DFT results

gaseous InCp3, name: tris(cyclopentadienyl)indium
functional: ωB97M-V//ωB97X-D3(BJ)
E(cation, optimized) − E(cation, neutral geometry): -0.57 eV

gaseous GaCl2(hfac), name: dichloro(hexafluoroacetylacetonato)gallium
functional: ωB97M-V//ωB97X-D3(BJ)
E(cation, optimized) − E(cation, neutral geometry): -0.59 eV
change in anion energy upon geometry optimization from the neutral structure: -0.54 eV

gaseous LaCl3(thf), name: trichloro(tetrahydrofuran)lanthanum
functional: ωB97M-V//ωB97X-D3(BJ)
E(cation, optimized) − E(cation, neutral geometry): -1.20 eV

gaseous CrCp(CO)(NO), name: carbonyl(cyclopentadienyl)(nitrosyl)chromium
functional: ωB97M-V//ωB97X-D3(BJ)
remark: spin-contaminated; a ground state's spin is unsure
E(cation, optimized) − E(cation, neutral geometry): -0.25 eV

gaseous PtMe2(PMe3), name: dimethyl(trimethylphosphine)platinum
functional: ωB97M-V//ωB97X-D3(BJ)
E(cation, optimized) − E(cation, neutral geometry): -0.63 eV
change in anion energy upon geometry optimization from the neutral structure: -0.22 eV

gaseous LaCl3(NMe3), name: trichloro(trimethylamine)lanthanum
functional: ωB97M-V//ωB97X-D3(BJ)
change in cation energy upon optimization from the neutral structure to loosely bound fragments: -1.98 eV

gaseous S(OH)(OtBu), name: (tert-butoxo)(hydroxo)sulfur
functional: ωB97M-V//ωB97X-D3(BJ)
E(cation, optimized) − E(cation, neutral geometry): -0.62 eV